Simulation summary

DFT-PBE predicts that GaAl2N3 (P63mc) (+3.6% shear strain between [1-100] and [0001]) has a conduction-band effective mass of 0.25 m₀.